Computed values

NiInPuO6 (P-31c, no. 163)
functional: r2SCAN+U
electron density of states mass: 4.3 m_e
effective density of conduction states at 300 K: 2.3e+20 per cm³
distance to the next conduction band of its spin: 0.07 eV
hole mass: 13 m_e
hole density of states mass: 21 m_e
effective density of valence states at 300 K: 2.4e+21 per cm³

K2GaF5 (C2/m, no. 12)
functional: r2SCAN meta-GGA
electron density of states mass: 0.60 m_e
effective density of conduction states at 300 K: 1.2e+19 per cm³
distance to the next conduction band: 2.82 eV
hole mass: 8.4 m_e
hole density of states mass: 12 m_e
effective density of valence states at 300 K: 1e+21 per cm³